Simulation summary

When the reaction HF(g) → F(surface) + 1/2 H2(g) on F-covered Mo(100) at a coverage of 30.3 F atoms/nm², starting from the clean surface (0.79 nm^2 surface supercell) is calculated with RPBE//r2SCAN+rVV10 (remark: r2SCAN+rVV10 missed its lab check; a rebuilt layer, which a real surface needn't reach; its electronic state is in doubt; r2SCAN+rVV10's magnetism here may be an artefact), the average reaction energy from zero to this coverage is -0.50 eV.

When the reaction CH2CHCC* → CHCHCC* + H* on Ru(10-15) is calculated with harmonic transition-state theory on rev-vdW-DF2 (remark: this method missed its lab check on barriers), the log10 of the rate constant of the forward reaction in s⁻¹ at 200 °C is 8.1, the log10 of the rate constant of the forward reaction in s⁻¹ at 300 °C is 9.0, the log10 of the rate constant of the forward reaction in s⁻¹ at 400 °C is 9.6 and the log10(k_rev/s⁻¹) at 300 °C, per site at unit coverages is 8.0.

We ran PBEsol on carbon (C) (Fd-3m, cubic) (constant hydrostatic P = −2 GPa, (111)[11-2] shear, other σij relaxed, stress and strain referenced to the state under P alone) (remark: not checked against measurements) and found that its ideal shear strength τ_max (first peak of true stress vs. strain) is 91.8 GPa and its engineering shear strain γm corresponding to the stress maximum is 31.5 %.

When the reaction O-H* + Hf(MeCp)2Me(OMe) → O-Hf(MeCp)2(OMe)* + CH4 (Hf(MeCp)2Me(OMe) = methoxo(methyl)bis(methylcyclopentadienyl)hafnium) on hydroxylated m-ZrO2(-111) surface (4.5 bridging OH/nm²) (1.33 nm² supercell, gas pressure 10 Pa) is calculated with transition-state theory on HSE06-D3(BJ)//r2SCAN+rVV10 (remark: r2SCAN+rVV10 missed its lab check on sticking probabilities; includes a rearrangement of the surface; other bonds change too; with estimated vibrations), the log₁₀ of the net reaction rate per surface site (s⁻¹) at 150 °C, side reactions ignored is 4.1, the log₁₀ of the net reaction rate per surface site (s⁻¹) at 250 °C, side reactions ignored is 4.1, the log₁₀ of the net reaction rate per surface site (s⁻¹) at 350 °C, side reactions ignored is 4.0 and the log₁₀ of the net reaction rate per surface site (s⁻¹) at 450 °C, side reactions ignored is 3.8.

We ran DD-RSH-CAM on ruthenium at an interstitial site (Ru_i) in yttrium aluminum garnet (YAG) (remark: a lower state may be missing; less sure for a partly filled d or f shell; a charge may not be stable; an unsure finite-size correction; the carriers may be the host's own; the host's gap may be too wide; this method missed its lab check) and found that its E(6+/5+) - E_VBM is 0.27 eV and its E_CBM - E(6+/5+) is 7.81 eV.

When the self-trapped-hole peroxide state (q = +2) in a-In-Ga-Zn-O with In:Ga:Zn = 1:1:2 (within a few Å of an O site at EV, original Zn–O bond distances 1.88/1.90/1.91 Å, EF = EC, relative to the defect-free film) is calculated with DD-PBE0 (remark: a learned potential made the glass; not checked against measurements, and a related check on crystals missed; one site in one model; includes a lasting rearrangement of the glass), the formation energy in charge state +2 is 4.53 eV.

When the reaction SiPh(OMe)3 → SiPh(OMe)2* + OMe* (SiPh(OMe)3 = trimethoxy(phenyl)silane) on a-HfO2 slab with 6.7 surface OH per nm² (simulation cell cross-section 1.19 nm²) is calculated with HSE06-D3(BJ)//r2SCAN+rVV10 (remark: r2SCAN+rVV10 missed its lab check on barriers; a lower path may exist; a proton moves first, over the path's highest saddle; includes a surface proton's move; one patch of a glass that a learned potential made; other bonds change too), the ΔE‡ (from the adsorbed state) is 0.07 eV.

When the gas-phase ion-pair formation e⁻ + Si(GeH3)(OMe)3 → Si(GeH3)(OMe)2⁺ + OCH3⁻ + e⁻ is calculated with r2SCAN-D4//ωB97X-D3(BJ) (remark: not checked against measurements), the thermodynamic energy threshold E_thr at 0 K is 9.43 eV.

We ran r2SCAN+rVV10//rev-vdW-DF2 on the transfer of one H atom from SiH2N(C(CH3)(NCH(CH3)2))(CH(CH3)2)* to the Si-terminated CoSi2(111) surface, leaving SiHN(C(CH3)(NCH(CH3)2))(CH(CH3)2)* (remark: the same calculation in rev-vdW-DF2 missed its lab check) and found that its forward barrier Ea,fwd, referenced to the adsorbed reactant is 0.46 eV.

We ran CCSD(T)//ωB97X-D3(BJ) on gaseous WO2I2 (name: diiododioxotungsten) (remark: not checked against measurements) and found that its vertical ionization potential is 10.04 eV, its adiabatic IP is 10.14 eV and its electron affinity (adiabatic) is 2.42 eV.

When the etch step (*Si)3SiCl + H2O(g) → (*Si)2SiCl(OH) + *SiH (H2O breaking the Si-Si back bond) on H-terminated Si(111) (one H per surface Si atom) (supercell cross-section 1.15 nm²) is calculated with transition-state theory on rev-vdW-DF2//r2SCAN+rVV10 (remark: r2SCAN+rVV10 missed its lab check on barriers), the log10 reaction rate (s⁻¹ per free site, from gas, 1 Torr, 25 °C) is -26.4, the log10 reaction rate (s⁻¹ per free site, from gas, 1 Torr, 250 °C) is -14.1, the log10 reaction rate (s⁻¹ per free site, from gas, 1 Torr, 600 °C) is -7.4 and the log10 of the forward rate constant (s⁻¹) at 25 °C, starting from the adsorbed reactant is -20.2.

We ran LDA on P42/nmc tetragonal ZrO2 containing 6.25% gallium and 6.25% tantalum on the metal sites (cell and ions relaxed to zero stress, single Zr28Ga2Ta2O64 SQS cell) (remark: not checked against measurements; the cell is held, and may deform if free) and found that its ε∞ (mean) is 5.55.

We ran B2GP-PLYP-D3(BJ)//ωB97X-D3(BJ) on gaseous Co(OAc) (name: (acetato)cobalt) (remark: not checked against measurements; an electronic state is unsure) and found that its E(neutral) − E(anion) at the rearranged anion geometry is 1.95 eV.

We ran r2SCAN on vacancy-compensated Ba-doped HfO2 (monoclinic, P21/c) with 3.12% Ba on cation sites and 1.56% vacancies on O sites (epitaxially strained to the (001) plane of the polar phase at +2% biaxial strain, in its own lowest-energy orientation, single Hf31BaO63 SQS) (remark: not checked against measurements) and found that its energy referenced to the polar Pca21 film is -70.9 meV per formula unit.

When lone iridium adatom on suspended monolayer 1H-WSe2 with one oxygen dopant replacing an Se atom of the upper face is calculated with HSE06+rVV10 on r2SCAN+rVV10 geometries (remark: not checked against measurements; the saddle is unconfirmed), the through-sheet diffusion barrier from the deepest site is 1.91 eV.

We ran B2GP-PLYP-D3(BJ)//ωB97X-D3(BJ) on the gas-phase ion-pair formation e⁻ + POI2 → POI⁺ + I⁻ + e⁻ (remark: not checked against measurements) and found that its thermodynamic energy threshold E_thr at 0 K is 7.30 eV.

When an isolated pair of neutral K and Re atoms (lowest electronic state found, spin-unrestricted) is calculated with scalar-relativistic r2SCAN (remark: spin-contaminated, so the true ground state's may differ), the net number of unpaired spins at a separation of 1.5 Å is 0.00, the net number of unpaired spins at a separation of 1.6 Å is 0.00 and the net number of unpaired spins at a separation of 1.8 Å is 0.00.

We ran r2SCAN on r2SCAN+rVV10 geometries on the reaction Si-O + NH3 → Si-NH2 + H-O of one molecule with one Si-O bond in PSG with a cation fraction P/(P + Si) of 1/9 (model Si32P4O74) (at one 1.65 Å bond in a linkage with Si–O–P angle 153°, chosen for a low saddle-point energy, nearest neighbours 4 O for the attacked Si and 1 P plus 1 Si for the leaving O) (remark: the same calculation in r2SCAN+rVV10 missed its lab check on reaction energies; the glass is a bond-switching model) and found that its ΔEr with respect to the isolated gas molecule and the empty glass host (exothermic if < 0) is 0.56 eV.

When Y on Al's site in wurtzite AlN (P63mc) (neutral, 1e20 defects/cm³, 300 K, relaxation-time approximation) is calculated with r2SCAN + T-matrix and Boltzmann transport (remark: this method missed its lab check), the vibrational frequency below which modes carry 50% of the phonon heat flux is 6.1 THz and the phonon mean-free-path threshold below which 50% of heat conduction occurs is 78 nm.

We ran r2SCAN on wurtzite Al0.75Sc0.25N with La on 16.7% of the cation sites ((0001) film at +2% biaxial strain, one quasi-random Al28Sc12La8N48 cell) (remark: the same calculation in r2SCAN+rVV10 missed its lab check) and found that its k_t² is 17.4 %.

We ran a collision-limit estimate on ωB97M-V//PBE0-D3(BJ) with Lindemann falloff on the gas-phase reaction Ru(acac)2(CO)2 → Ru(acac)(CO)2 + acac (acac: acetylacetonate) (remark: not checked against measurements) and found that its log10(k_max / s⁻¹) at 300 °C in 100 Pa N2, with k_max an upper bound on the rate constant is -6.4.

We ran transition-state theory with Eckart tunneling on ωB97M-V//ωB97X-D3(BJ) on the gas-phase silylation Ir(EtCp)(cod) + SiH4 → Ir(SiH3)(cod) + EtCpH (EtCpH: 1-ethylcyclopentadiene, cod: 1,5-cyclooctadiene) (remark: not checked against measurements) and found that its log₁₀ reaction probability per collision (100 °C, high-pressure limit) is -26.4, its log₁₀ reaction probability per collision (200 °C, high-pressure limit) is -20.1, its log₁₀ reaction probability per collision (300 °C, high-pressure limit) is -16.3 and its log₁₀ reaction probability per collision (400 °C, high-pressure limit) is -14.3.

When an In atom (bonded to 6 O; 3.96 Å from the defect) at an O vacancy holding one H (charge +1; as H on metal; the missing O was bonded to 3 In and 1 Zn; nearest metals Zn at 1.8 Å, In at 2.2 Å, In at 2.3 Å, In at 2.5 Å and In at 3.6 Å) in amorphous In-Ga-Zn-O (In:Ga:Zn = 5:1:3) is calculated with r2SCAN (remark: not checked against measurements; a learned potential made the glass; without the cell's charged background, about 0.2 eV higher per unit of positive charge; with the core hole its sign may differ), the initial-state contribution to the In 1s binding energy shift from the average over In atoms in the defect-free film is 0.40 eV and the defect-induced initial-state shift in the In 1s binding energy of the same atom is 0.38 eV.

We ran rev-vdW-DF2//r2SCAN+rVV10 on the reaction Si2H6(g) → SiH3* + SiH3* (dissociative adsorption) at two bonded surface atoms (bare Ge and bare Ge) on otherwise H-covered Ge(110) (1.36 nm² cell) (remark: r2SCAN+rVV10 missed its lab check on barriers) and found that its transition-state energy relative to the adsorbed state is 0.92 eV, its transition-state energy relative to the separated reactants is 0.58 eV, its energy barrier of the reverse step is 2.15 eV and its overall barrier height, largest energy difference between any state and a later, higher one is 0.92 eV.